Computed values

Compound; Space group; Case; Functional; E_sol(Ag_Si) [eV]; Enthalpy of solution of Ag substituting for Si at the solubility limit [eV]; ΔV per Ag-for-Si substitution [Å³]; Ag–vacancy binding energy for Ag on the Si site [eV]
beta-ZrSi; Cmcm; dilute Ag solute; r²SCAN; 0.68; 0.68; 7.9; -0.35